{"formula": "Ti3B4", "sg": "Immm", "xc": "r2SCAN with the coupling to phonons", "γ (r2SCAN, with SOC correction if any) [mJ/(mol K²)]": 5.97}
{"formula": "CdAl4As4S", "sg": "Cm", "xc": "r2SCAN", "atomic volume [Å³ per atom]": 23}